First-principles data

Within optB88-vdW//rev-vdW-DF2, the reaction CHC(C)CHCHC* → CHCHC* + CHCC* on Si-terminated NiSi2(111) (remark: not checked against measurements; the surface itself rearranges) is found to have a reaction energy (each species adsorbed separately) of 0.53 eV.

the reaction CHOH* → COH* + H* on Al/Rh-terminated RhAl(110) was studied in rev-vdW-DF2 (remark: not checked against measurements), where its reaction energy (each species adsorbed separately) equals -0.24 eV.

Within RPBE//rev-vdW-DF2, the reaction HCN* → CH* + N* on Ni/Si-terminated NiSi(010) (axes b < a < c) (remark: not checked against measurements) is found to have a reaction energy (each species adsorbed separately) of -0.56 eV.

The reaction Mo(CO)6 → Mo(CO)5* + CO at a full inhibitor layer of benzotriazole (bound by benzotriazole + NH2* → C6H4N3* + NH3; 3.4 per nm²) on amorphous Si3N4 surface with 4.3 NH2 nm⁻² and 4.3 NH nm⁻² (1.16 nm² supercell) was studied in optB88-vdW//r2SCAN+rVV10 (remark: not checked against measurements; its edge-sharing tetrahedra may be unusually reactive; one patch of a glass that a learned potential made; the slab has a lower form), where its reaction energy (from the separated reactants to the adsorbed products) equals 1.12 eV and its reaction energy (from the separated reactants to the separated products) equals 1.26 eV.

The reaction O-H* + MoCl5 → O-MoCl4* + HCl at a full inhibitor layer of ethanol (bound by EtOH + OH* → C2H5O* + H2O; 3.4 per nm²) on a-SiO2 with a surface OH coverage of 4.1 per nm² (1.45 nm² supercell) was studied in HSE06-D3(BJ)//r2SCAN+rVV10 (remark: not checked against measurements; one patch of a glass that a learned potential made; other bonds change too; the slab has a lower form), where its reaction energy (from the separated reactants to the adsorbed products) equals 0.65 eV and its reaction energy (from the separated reactants to the separated products) equals -0.01 eV.

The reaction Mo(NMe2)4 → Mo(NMe2)3* + NMe2* (with further changes of bonds; Mo(NMe2)4 = tetrakis(dimethylamido)molybdenum) on hydroxylated m-ZrO2(-111) with 4.5 × 10¹⁴ bridging OH/cm² (1.33 nm² supercell) was studied in r2SCAN+rVV10 (remark: not checked against measurements; other bonds change too), where its reaction energy (from the separated reactants to the adsorbed products) equals -3.18 eV.

removal of the CH3NC(CH3)NCH2 ligand from adsorbed Ru(CH3NC(CH3)NCH2) on Ru(10-11) to form Ru* + CH3NC(CH3)NCH2* was studied in optB88-vdW//rev-vdW-DF2 (remark: this method puts whole depositions too far uphill), where its reaction energy (each species adsorbed separately) equals -0.29 eV.

The reaction Si-H + H2O → Si-OH + H2 of one molecule with one Si-H bond in a-SiN:H with 20 at.% H (Si44N62H26 model) (for one reaction site picked to give a low-energy product, where H bonded to 1 Si is displaced from Si bonded to 1 H and 3 N, breaking a 1.48 Å bond) was studied in r2SCAN on r2SCAN+rVV10 geometries (remark: the same calculation in r2SCAN+rVV10 missed its lab check on reaction energies; the glass is a bond-switching model), where its reaction energy (from the free gas and the empty glass, with the by-product removed to the gas, negative if favourable) equals -1.35 eV.